Computed values

PBEsol run on orthorhombic MnAg₃ [Cmmm] (remark: not the ground state) finished: N(E) within ~0.2 eV of E_F = 0.490 states/eV per atom, Fermi velocity averaged over the Fermi surface = 5.172 10⁵ m/s, spin polarisation of the electronic states near the Fermi level = -41.36 %, maximum site-projected spin moment = 3.839 Bohr magnetons
PBEsol run on monoclinic ordered PtCoGe₀.₅Si₁.₅ [Pm], biaxially strained by -1.2% in the (001) plane finished: V/N = 13 Å³ per atom